Computed values

4H-carborundum (#186), Ca-on-Si substitution, 4H, Si(k) site, q = -2, defect concentration 1×10²⁰ cm⁻³, free-carrier scattering neglected | HSE06 (partly with r2SCAN force constants) + T-matrix and Boltzmann transport (remark: the same calculation in r2SCAN missed its lab check on dopants that give free carriers; from a small supercell, whose images affect the defect strongly) | mean rate of pure mass-difference scattering of phonons by defects at 2 THz: 0.013 ns⁻¹ | mean rate of pure mass-difference scattering of phonons by defects at 3 THz: 0.074 ns⁻¹ | mean rate of pure mass-difference scattering of phonons by defects at 4 THz: 0.27 ns⁻¹ | mean rate of pure mass-difference scattering of phonons by defects at 6 THz: 2.1 ns⁻¹ | mean rate of pure mass-difference scattering of phonons by defects at 8 THz: 17 ns⁻¹ | mean rate of pure mass-difference scattering of phonons by defects at 12 THz: 19 ns⁻¹
α-aluminium oxide (#167), Pb-on-Al substitution, q = +1, defect density 1×10²⁰ cm⁻³, without phonon-carrier scattering | PBEsol (partly with r2SCAN force constants) + T-matrix and Boltzmann transport (remark: the same calculation in r2SCAN missed its lab check on dopants that give free carriers) | mean rate of pure mass-difference scattering of phonons by defects at 2 THz: 7.4 ns⁻¹ | mean rate of pure mass-difference scattering of phonons by defects at 3 THz: 180 ns⁻¹ | mean rate of pure mass-difference scattering of phonons by defects at 4 THz: 410 ns⁻¹ | mean rate of pure mass-difference scattering of phonons by defects at 6 THz: 70 ns⁻¹ | mean rate of pure mass-difference scattering of phonons by defects at 8 THz: 65 ns⁻¹ | mean rate of pure mass-difference scattering of phonons by defects at 12 THz: 39 ns⁻¹